First-principles data

RhTeBr (P3m1), sheet, 4 layers
functional: rVV10
remark: doubtful
WF: 4.20 eV

(010) orthorhombic TaNb<sub>2</sub>Mo<sub>3</sub> surface (Amm2), film 9.6 angstroms in thickness
functional: HSE06
WF: 3.66 eV

HfGe2 (P6222), (0001) surface, 16.3 Å film
functional: HSEsol
WF: 3.87 eV

(001) orthorhombic VCr<sub>2</sub>Pt<sub>8</sub> surface (Immm), film 5.8 angstroms in thickness
functional: vdW-DF2
WF: 5.31 eV

(110) tetragonal Fe<sub>2</sub>AlSi surface (P4/mmm), film 15.7 angstroms in thickness
functional: r²SCAN
WF: 4.63 eV

(010) orthorhombic TaVGe surface (Pnma), film 6.8 angstroms in thickness
functional: HSE06
WF: 4.22 eV

Bi3Sb2Te2 (C2/m), (100) surface, 14.4 Å film
functional: r²SCAN
WF: 4.00 eV

(10-10) hexagonal Ti<sub>6</sub>MnP<sub>2</sub> surface (P-62m), film 17.6 angstroms in thickness
functional: PBEsol
WF: 3.76 eV

(110) tetragonal Sr<sub>5</sub>MgIn<sub>4</sub> surface (P4/mmm), film 11.4 angstroms in thickness
functional: SCAN+rVV10
WF: 3.01 eV

SrZn (Pnma), (001) surface, 12.4 Å film
functional: r²SCAN
WF: 2.71 eV

Y2RuF2 (I4/mmm, tetragonal), (100) facet, t_film = 7.0 Å
functional: PBEsol
remark: doubtful
WF: 3.41 eV

Rb2CoF4 (I4/mmm), (001) surface, 6.8 Å film
functional: PBEsol
WF: 2.33 eV

CrCo3 (P63/mmc), (0001) surface, 3.9 Å film
functional: r²SCAN
remark: doubtful
WF: 4.88 eV

(100) tetragonal NiCu<sub>2</sub>Al surface (I-4m2), film 3.6 angstroms in thickness
functional: r²SCAN+rVV10
WF: 4.52 eV

(100) tetragonal SrPdSi<sub>3</sub> surface (I4mm), film 6.4 angstroms in thickness
functional: optPBE-vdW
WF: 3.97 eV

(10-10) trigonal La<sub>3</sub>BiSe<sub>2</sub> surface (P-3m1), film 3.8 angstroms in thickness
functional: LDA
WF: 4.19 eV

(100) tetragonal CaRh<sub>2</sub>GeP surface (I4mm), film 4.0 angstroms in thickness
functional: rVV10
WF: 4.27 eV

(100) monoclinic CoNiSi<sub>2</sub> surface (P2<sub>1</sub>), film 8.8 angstroms in thickness
functional: LDA
WF: 5.10 eV

Sc3Ga2N5, (001) film, about 8 Å thick ({110} on the underlying cubic axes), with Sb for the outermost N
functional: MVS
WF: 4.91 eV

TaGa2Al (I4/mmm), (100) surface, 7.6 Å film
functional: optB88-vdW
WF: 4.58 eV

(100) tetragonal Sc<sub>2</sub>HfGe<sub>2</sub> surface (P4/mbm), film 10.7 angstroms in thickness
functional: r²SCAN+SOC
WF: 3.59 eV

Nb2Ni7 (C2/m), (001) surface, 11.7 Å film
functional: r²SCAN
WF: 5.10 eV

monoclinic WSnS<sub>2</sub>Te<sub>2</sub> (Cm), free-standing 2D crystal, N = 2 layers
functional: r²SCAN+rVV10
remark: doubtful
WF: 5.43 eV

(010) monoclinic CuInGa<sub>3</sub> surface (P2<sub>1</sub>/m), film 3.9 angstroms in thickness
functional: r²SCAN
WF: 4.34 eV

(11-20) rhombohedral Ba<sub>3</sub>As surface (R-3m), film 9.2 angstroms in thickness
functional: HSE06
WF: 2.26 eV

(100) tetragonal Ba<sub>2</sub>Sr<sub>2</sub>P<sub>2</sub>O surface (I4/mmm), film 12.1 angstroms in thickness
functional: SG4
WF: 2.16 eV

BaAg2Sn2 (I4/mmm), (100) surface, 9.6 Å film
functional: PBEsol+D3(BJ)
WF: 3.75 eV

(11-20) trigonal Hf<sub>2</sub>ZrC<sub>2</sub>N surface (P-3m1), film 8.1 angstroms in thickness
functional: r²SCAN
WF: 3.28 eV

(0001) hexagonal Sr<sub>3</sub>IrN<sub>3</sub> surface (P6<sub>3</sub>/m), film 7.9 angstroms in thickness
functional: r²SCAN
WF: 2.84 eV

KOsOBr4 (C2/m), sheet, 1 layer
functional: rVV10
WF: 6.47 eV

Sc4FeGa, (010) film, about 12 Å thick (on the ordered crystal's own axes)
functional: r²SCAN
WF: 3.35 eV

(001) monoclinic Sc<sub>2</sub>Ta<sub>3</sub>C<sub>4</sub> surface (C2/m), film 20.6 angstroms in thickness
functional: HSE06
WF: 2.59 eV